Computed values

## tetragonal barium zirconate in I4/mcm, -1.5% uniaxial strain along [001]
DFT-PBEsol results
lowest ω$_{opt}$(Γ) (< 0 if imaginary): -65.41 cm⁻¹

## monoclinic PtPdNi$_{2}$Si$_{4}$ in Pm, +2.4% biaxial strain in the (010) plane
MACE-MPA-0 (machine-learned potential) results
volume per atom: 14 Å^3/atom